Q: What does rev-vdW-DF2 give for MnB4 (P21/c)?
A: The elastic constant C33 is 534 GPa, the elastic constant C44 is 235 GPa and the elastic constant C66 is 230 GPa.